Calculated properties

BaRuVO6 (space group P312, no. 149); r²SCAN shifted to the HSE06 gap; computed offset of the absorption onset above the band gap: 0.05 eV; photon energy at which the direct absorption coefficient reaches 10 μm⁻¹: 2.64 eV; coefficient of direct absorption for 589 nm light: 0.00 per μm; ideal PCE at 0.5 μm absorber thickness (direct transitions only): 15.6 %
Rb2VTe2S (space group P-1); r²SCAN+rVV10 shifted to the HSE06 gap; computed offset of the absorption onset above the band gap: 0.09 eV; photon energy at which the direct absorption coefficient reaches 10 μm⁻¹: 2.48 eV; coefficient of direct absorption for 589 nm light: 2.3 per μm; ideal PCE at 0.5 μm absorber thickness (direct transitions only): 17.3 %
Zn2V3O8 (space group P63mc, no. 186); r²SCAN+U shifted to the HSE06 gap; computed offset of the absorption onset above the band gap: 0.01 eV; photon energy at which the direct absorption coefficient reaches 10 μm⁻¹: 2.47 eV; coefficient of direct absorption for 589 nm light: 0.00 per μm; ideal PCE at 0.5 μm absorber thickness (direct transitions only): 14.3 %
MgHg3Te4 (space group I-42m, no. 121); r²SCAN shifted to the HSE06 gap + spin-orbit coupling; computed offset of the absorption onset above the band gap: 0.00 eV; photon energy at which the direct absorption coefficient reaches 10 μm⁻¹: 1.99 eV; coefficient of direct absorption for 589 nm light: 14 per μm; ideal PCE at 0.5 μm absorber thickness (direct transitions only): 16.0 %
Tb3YN4 (space group Cmmm); r²SCAN shifted to the HSE06 gap (remark: 4f levels left out); computed offset of the absorption onset above the band gap: 0.28 eV; photon energy at which the direct absorption coefficient reaches 10 μm⁻¹: 1.30 eV; coefficient of direct absorption for 589 nm light: 21 per μm; ideal PCE at 0.5 μm absorber thickness (direct transitions only): 23.3 %
PdSeBr2 (space group P-1, no. 2); r²SCAN+rVV10 shifted to the HSE06 gap; computed offset of the absorption onset above the band gap: 0.18 eV; photon energy at which the direct absorption coefficient reaches 10 μm⁻¹: 2.19 eV; coefficient of direct absorption for 589 nm light: 5.2 per μm; ideal PCE at 0.5 μm absorber thickness (direct transitions only): 21.0 %
FrEuW2O8 (space group C2/c, no. 15); r²SCAN+U shifted to the HSE06 gap; computed offset of the absorption onset above the band gap: 0.12 eV; photon energy at which the direct absorption coefficient reaches 10 μm⁻¹: 2.90 eV; coefficient of direct absorption for 589 nm light: 0.00 per μm; ideal PCE at 0.5 μm absorber thickness (direct transitions only): 7.5 %
Ca2MgN2 (space group P21/c, no. 14); r²SCAN shifted to the HSE06 gap; computed offset of the absorption onset above the band gap: 0.27 eV; photon energy at which the direct absorption coefficient reaches 10 μm⁻¹: 3.50 eV; coefficient of direct absorption for 589 nm light: 0.00 per μm; ideal PCE at 0.5 μm absorber thickness (direct transitions only): 10.1 %
BaCaFeN2 (space group C2/m); r²SCAN shifted to the HSE06 gap; computed offset of the absorption onset above the band gap: 0.03 eV; photon energy at which the direct absorption coefficient reaches 10 μm⁻¹: 1.82 eV; coefficient of direct absorption for 589 nm light: 16 per μm; ideal PCE at 0.5 μm absorber thickness (direct transitions only): 27.8 %
Rb2NbF6 (space group P-3m1); r²SCAN shifted to the HSE06 gap; computed offset of the absorption onset above the band gap: 0.04 eV; photon energy at which the direct absorption coefficient reaches 10 μm⁻¹: 7.88 eV; coefficient of direct absorption for 589 nm light: 0.00 per μm; ideal PCE at 0.5 μm absorber thickness (direct transitions only): 1.9 %
zirconium(IV) selenide (space group P21/m, no. 11); r²SCAN shifted to the HSE06 gap; computed offset of the absorption onset above the band gap: 0.36 eV; photon energy at which the direct absorption coefficient reaches 10 μm⁻¹: 1.80 eV; coefficient of direct absorption for 589 nm light: 20 per μm; ideal PCE at 0.5 μm absorber thickness (direct transitions only): 21.8 %
BiAuS2 (space group Cm, no. 8); r²SCAN+rVV10 shifted to the HSE06 gap; computed offset of the absorption onset above the band gap: 0.19 eV; photon energy at which the direct absorption coefficient reaches 10 μm⁻¹: 2.16 eV; coefficient of direct absorption for 589 nm light: 8.1 per μm; ideal PCE at 0.5 μm absorber thickness (direct transitions only): 24.1 %